Simulation summary

Formula  Symmetry  Case  Theory  HSE06+SOC band gap of the bands used [eV]
orthorhombic ZrIBr  Pnnm  temperature: 900, bands: hse06, carriers: holes, doping: 19  r2SCAN's bands fitted to HSE06's (with spin-orbit coupling)  0.93
sulvanite-type Cu$_{3}$TaTe$_{4}$  -  temperature: 600, bands: hse06, carriers: holes, doping: 19  r2SCAN's bands fitted to HSE06's (with spin-orbit coupling)  1.65
rhombohedral CdSb$_{2}$I$_{2}$  R$\bar{3}$m  temperature: 900, bands: hse06, carriers: electrons, doping: 19  r2SCAN's bands fitted to HSE06's (with spin-orbit coupling)  1.08
cubic Tl$_{3}$AsSe$_{3}$  P2$_{1}$3  temperature: 600, bands: hse06, carriers: holes, doping: 19  r2SCAN's bands fitted to HSE06's (with spin-orbit coupling)  1.41
orthorhombic In$_{4}$Se$_{3}$  Pnnm  temperature: 600, bands: hse06, carriers: electrons, doping: 19  r2SCAN's bands fitted to HSE06's (with spin-orbit coupling)  0.69
monoclinic HgS  C2/c  temperature: 600, bands: hse06, carriers: electrons, doping: 19  r2SCAN's bands fitted to HSE06's (with spin-orbit coupling)  2.57
WMoO6  Pc  temperature: 900, bands: hse06, carriers: electrons, doping: 19  r2SCAN's bands fitted to HSE06's (with spin-orbit coupling)  3.03
tetragonal CdAs$_{2}$  P4$_{1}$2$_{1}$2  temperature: 300, bands: hse06, carriers: holes, doping: 19  r2SCAN's bands fitted to HSE06's (with spin-orbit coupling)  1.51